First-principles data

hexagonal Sc4GeAlC2 [P-6m2], +3% axial strain in the [0001] direction; DFT-PBEsol; near-Fermi-level density of states (DOS, window half-width ≈ 0.2 eV) 0.477 states/eV per atom